Within r²SCAN, Cd1 La1 Zn1 in No. 194 (remark: doubtful: the cell and its end members may not have kept one structure) is found to have an alloy formation enthalpy from the P6/mmm parent compounds LaCd$_2$ and LaZn$_2$ of 24.82 meV atom⁻¹.